Computed values

| formula | space group | method | remark | resistivity at 300 K [μΩ cm] |
|---|---|---|---|---|
| HfZrGa | P63/mmc | DFT-r2SCAN | - | 49.6 |
| VNi6In | P4/mmm, No. 123 | DFT-PBEsol | doubtful | 15.4 |